* GeO6Ti2 (P42/mnm, No. 136): r2SCAN directionally averaged hole effective mass (harmonic mean) 1.806 m_e
* Zr2Co2Sn (P4/mbm), (100) surface, 7.1 Å film: MGGAC E_vac − EF 3.65 eV